First-principles data

At the HSE06 level, Co3Al5O12 in R3 shows a calculated smallest direct gap of 4.19 eV. At the r2SCAN level, silver fluorophosphate (Ag₂PO₃F) in C2/c shows a modulus of rigidity of 10 GPa and an elastic modulus of 28 GPa. According to r2SCAN, Li₂TaGa in P4mm has a maximum local magnetic moment of 0.22 μ_B, a volume magnetization μ0M of 0.00 T, a magnitude of the spin polarisation of the Fermi-level density of states of 0.00 % and a magnetic energy difference ΔE = E_other − EFM (lowest-energy other order) of -18.9 meV per magnetic atom. At the r2SCAN level, MnTi₇O₁₆ in P-1 shows a K0 of 232 GPa. At the r2SCAN level, Ca₂NiAu in Pmma shows an atomic volume of 23.8 Å3/atom. At the r2SCAN level, Cs₇KZr₄Ti₆Ge₆O₃₅Te in P1 shows a modulus of rigidity of 31 GPa and an elastic modulus of 78 GPa. At the r2SCAN+rVV10 level, Al5As3S3 in P3m1 shows a theoretical density of 3.20 g/cc, a formation energy with respect to competing phases of 132 meV atom⁻¹, a crystal binding energy relative to isolated atoms of 4.15 eV/atom and a N(EF) of 0.10 per eV per atom. According to PBEsol, KSbS2 in C2/c has a modulus of rigidity of 9 GPa and an elastic modulus of 24 GPa. At the r2SCAN level, Ca₂Ni₉B in P6/mmm (remark: the magnetic order is undecided) shows a maximum local magnetic moment of 0.63 μ_B, a volume magnetization μ0M of 0.24 T, a magnitude of the spin polarisation of the Fermi-level density of states of 60 % and a magnetic energy difference ΔE = E_other − EFM (lowest-energy other order) of 1 meV per magnetic atom. According to r2SCAN, a (110) slab of ZnAu₂SiSe₄ in I-4 (remark: perhaps lowered by a distortion) has an E_surf of 0.22 J/m^2. At the r2SCAN level, CoSn₃ in Cmmm shows a theoretical density of 7.75 g/cc, a formation energy with respect to competing phases of 187 meV atom⁻¹, a crystal binding energy relative to isolated atoms of 3.44 eV/atom and a N(EF) of 0.45 per eV per atom. According to G₀W₀@r2SCAN, Al₂GeSb₂SiO₁₂ in Cmm2 has a one-shot GW band gap of 5.21 eV. According to r2SCAN, Ba₂SrMgTa₂O₉ in P-3m1 has a theoretical density of 7.36 g/cc, a formation energy with respect to competing phases of 5 meV atom⁻¹ and a crystal binding energy relative to isolated atoms of 6.58 eV/atom. At the PBEsol level, Hf₄C₃O in Pm-3m shows a heat of formation of -1.42 eV/atom. At the r2SCAN level, Nd2Rh2Al in Cmce shows a theoretical density of 8.05 g/cc, a formation energy with respect to competing phases of 13 meV atom⁻¹ and a N(EF) of 0.83 per eV per atom. According to r2SCAN+rVV10, CaSn₂Sb₂ in R-3m has a K0 of 43 GPa. According to r2SCAN+U, scaled to measurement, Sr₃Zn₃Te₂O₁₂ in Ia-3d has a Mn²⁺ luminescence energy from r2SCAN+U of 2.38 eV. At the r2SCANh level, Rb₃₁BaAcTi₇O₃₂ in P1 shows an atomic volume of 21.8 Å3/atom. According to the study of a defect (r2SCAN+rVV10, against HSE06's band edges), interstitial H in In2AlSb3 in Cmc21 has a ΔEf of the defect at midgap under optimal growth conditions for its formation of 1.68 eV. At the r2SCAN level, Pt₂AlGe in Pmc2₁ shows a modulus of rigidity of 63 GPa and an elastic modulus of 169 GPa. At the RPBE level, a (0001) slab of NaIrO₃ in R-3 (slab: large) (remark: relaxed again to a volume 9% larger than its try's) shows an O adsorption energy (RPBE) of 3.30 eV, an energy of adsorption of OOH (GGA-RPBE) of 4.37 eV and a RPBE adsorption energy difference ΔE_O − ΔE_OOH of -1.07 eV. At the r2SCAN level, La₆Cu₅Sb₈ in I-4 shows a calculated band gap of 0.00 eV. According to evGW0 from r2SCAN, K₃BiO in Cm has a lowest direct quasiparticle bandgap at the evGW₀ level of 1.75 eV. At the r2SCAN level, the (11-1) surface of La2TiN3 in C2/c shows a vacuum work function of 2.55 eV.